First-principles data

With ωB97M-V//r²SCAN+rVV10, we obtain for the etch reaction LaF3(s) + 3 CH3OH(g) → La(OCH3)3(g) + 3 HF(g) of bulk LaF$_3$ crystal [P-3c1] (remark: only r2SCAN+rVV10 has a lab check's verdict) an overall reaction energy per atom removed of 6.70 eV.